Simulation summary

DFT-r2SCAN run on RuPt (P4/nmm) finished: volume = 14.4 Å³ per atom
DFT-r2SCAN run on Zr2AlN MAX phase finished: volume = 16.4 Å³ per atom
DFT-r2SCAN run on Mo3O6F2 (P2/m) finished: volume = 13.7 Å³ per atom
DFT-HSE06 run on potassium sodium nickel oxide KNaNi2O4 (C2/m) finished: volume = 10.7 Å³ per atom
DFT-r2SCAN run on CsInO2 (Pnma) finished: volume = 21.1 Å³ per atom
DFT-r2SCAN run on lithiated spinel LiTiO2 finished: volume = 9.0 Å³ per atom
r²SCAN+rVV10 run on GaB4N4 (P-6m2) finished: volume = 11.0 Å³ per atom
HSE06+D3 run on platinum tin selenide PtSn2Se6 (R-3) finished: volume = 23.0 Å³ per atom